First-principles data

otherwise H-covered Ge(001) with a (2×1) reconstruction, reaction BCl2* + H* → BCl* + HCl(g) (elimination from an adsorbed fragment; the group's Cl leaves with the other site's H, and its B atom bonds to that site) at the two atoms of one dimer (Ge-BCl2 and Ge-H), 2.56 nm² cell by transition-state theory on ωB97M-V//r2SCAN+rVV10 (remark: not checked against measurements) → log10(k/s⁻¹) at 300 °C -11.7, log10(k/s⁻¹) at 400 °C -7.9, log10(k/s⁻¹) at 500 °C -5.1
low-cristobalite SiO2(101) carrying 4.9 single (Q³) SiOH groups per 100 Å², reaction O-H* + BF3 → O-BF2* + HF (first ligand exchange), 1.63 nm² cell by transition-state theory on HSE06-D3(BJ)//r2SCAN+rVV10 (remark: r2SCAN+rVV10 missed its lab check on barriers) → log10(k/s⁻¹) from the adsorbed state at 300 °C 6.2, log10(k/s⁻¹) from the adsorbed state at 400 °C 7.1